Calculated properties

- sulphotsumoite (Bi3Te2S), n-type carriers: HSE06+SOC highest power factor over relaxation time (300 K) 9.3 ×10¹⁰ W/(m K² s), highest power factor over relaxation time (600 K) 11 ×10¹⁰ W/(m K² s), highest power factor over relaxation time (900 K) 14 ×10¹⁰ W/(m K² s)
- Ba2 O8 Si3 (P21/c), p-type transport: HSE06+SOC (remark: The holes are so heavy that they may hop rather than move in bands, which the calculation assumes) highest power factor over relaxation time (900 K) 1.5 ×10¹⁰ W/(m K² s)
- SrHfF6 (P21/c), holes: r2SCAN+SOC (remark: The holes are so heavy that they may hop rather than move in bands, which the calculation assumes) highest power factor over relaxation time (600 K) 1.5 ×10¹⁰ W/(m K² s), highest power factor over relaxation time (900 K) 2.0 ×10¹⁰ W/(m K² s)
- Ba2V2O7 (P-1), electrons: r2SCAN+SOC (remark: The electrons are so heavy that they may hop rather than move in bands, which the calculation assumes) highest power factor over relaxation time (300 K) 3.9 ×10¹⁰ W/(m K² s), highest power factor over relaxation time (600 K) 4.0 ×10¹⁰ W/(m K² s), highest power factor over relaxation time (900 K) 3.5 ×10¹⁰ W/(m K² s)
- MgP4O11 (P21/c), holes: HSE06+SOC (remark: The holes are so heavy that they may hop rather than move in bands, which the calculation assumes) highest power factor over relaxation time (300 K) 11 ×10¹⁰ W/(m K² s), highest power factor over relaxation time (600 K) 14 ×10¹⁰ W/(m K² s), highest power factor over relaxation time (900 K) 14 ×10¹⁰ W/(m K² s)
- Cl3 Cs1 Pd1 (Ibam), p-type transport: r2SCAN+SOC (remark: The undoped crystal's own electrons and holes change the coefficient by 10 μV/K or more up to 10¹⁸ per cm³ at 900 K, and the second set's often at heavier doping and lower temperature too. Those values hang on the gap, and on giving electrons and holes the same relaxation time. r2SCAN usually makes a gap too narrow. HSE06 gives these bands a gap of 3.05 eV; The holes are so heavy that they may hop rather than move in bands, which the calculation assumes) highest power factor over relaxation time (300 K) 2.6 ×10¹⁰ W/(m K² s), highest power factor over relaxation time (600 K) 2.7 ×10¹⁰ W/(m K² s), highest power factor over relaxation time (900 K) 2.9 ×10¹⁰ W/(m K² s)
- Ba1 O3 Sr2 (P-3m1), p-type transport: r2SCAN+SOC highest power factor over relaxation time (900 K) 76 ×10¹⁰ W/(m K² s)
- N2 Nb1 Y1 (P63/mmc), n-type carriers: r2SCAN+SOC (remark: The undoped crystal's own electrons and holes change the coefficient by 10 μV/K or more up to 10¹⁹ per cm³ at 300 K, up to 10¹⁹ at 600 K and up to 10²⁰ at 900 K, and the second set's often at heavier doping and lower temperature too. Those values, of which some even have their sign reversed, hang on the gap, and on giving electrons and holes the same relaxation time. r2SCAN usually makes a gap too narrow. HSE06 gives these bands a gap of 0.35 eV) highest power factor over relaxation time (600 K) 29 ×10¹⁰ W/(m K² s)
- hexagonal Sb2Te, n-type carriers: r2SCAN+SOC (remark: The undoped crystal's own electrons and holes change the coefficient by 10 μV/K or more up to 10¹⁹ per cm³ at 300 K, up to 10²⁰ at 600 K and up to 10²⁰ at 900 K, and the second set's often at heavier doping and lower temperature too. Those values, of which some even have their sign reversed, hang on the gap, and on giving electrons and holes the same relaxation time. r2SCAN can close a real gap) highest power factor over relaxation time (600 K) 88 ×10¹⁰ W/(m K² s), highest power factor over relaxation time (900 K) 130 ×10¹⁰ W/(m K² s)
- melilite-type Ba2MgGe2O7, p-type transport: HSE06+SOC (remark: The holes are so heavy that they may hop rather than move in bands, which the calculation assumes) highest power factor over relaxation time (600 K) 8.6 ×10¹⁰ W/(m K² s), highest power factor over relaxation time (900 K) 8.6 ×10¹⁰ W/(m K² s)
- O2 Si1 (P6322), p-type transport: HSE06+SOC highest power factor over relaxation time (600 K) 38 ×10¹⁰ W/(m K² s), highest power factor over relaxation time (900 K) 46 ×10¹⁰ W/(m K² s)
- 2H-MoTe2 (P63/mmc), n-type carriers: r2SCAN+SOC (remark: The undoped crystal's own electrons and holes change the coefficient by 10 μV/K or more up to 10¹⁹ per cm³ at 900 K, and the second set's often at heavier doping and lower temperature too. Those values hang on the gap, and on giving electrons and holes the same relaxation time. r2SCAN usually makes a gap too narrow. HSE06 gives these bands a gap of 1.15 eV) highest power factor over relaxation time (with a coefficient of at least 100 microvolt per K, 300 K) 25 ×10¹⁰ W/(m K² s)
- Ba3 O11 Te4 (P-1), n-type carriers: HSE06+SOC highest power factor over relaxation time (900 K) 5.4 ×10¹⁰ W/(m K² s)
- Al4SiC4 (P63mc), electrons: r2SCAN+SOC highest power factor over relaxation time (300 K) 8.2 ×10¹⁰ W/(m K² s), highest power factor over relaxation time (600 K) 23 ×10¹⁰ W/(m K² s), highest power factor over relaxation time (900 K) 41 ×10¹⁰ W/(m K² s)
- HfO2 (Pbca), electrons: r2SCAN+SOC highest power factor over relaxation time (900 K) 23 ×10¹⁰ W/(m K² s)
- orthorhombic perovskite LaScO3, p-type transport: HSE06+SOC highest power factor over relaxation time (600 K) 28 ×10¹⁰ W/(m K² s), highest power factor over relaxation time (900 K) 30 ×10¹⁰ W/(m K² s)